Simulation summary

Q: What does PET-OMAD-S (machine-learned potential) give for calcium aluminum telluride (CaAl2Te4) (No. 66)?
A: The bulk modulus B is 27 GPa.

Q: What does PBEsol give for Zr3MoPt2 (P4/mmm)?
A: The bulk modulus B is 178 GPa.

Q: What does PBEsol+D3(BJ) give for NaClF6 (No. 148)?
A: The bulk modulus B is 22 GPa.

Q: What does PBEsol give for HgAu5Cu2 (I4/mmm)?
A: The bulk modulus B is 159 GPa.